HSEsol predicts that a trigonal ordered Mg0.5Cd0.25Hg0.25Se(11-20) slab (space group P3m1, #156) (8.6 Å thin film) has an ionization potential of 6.39 eV.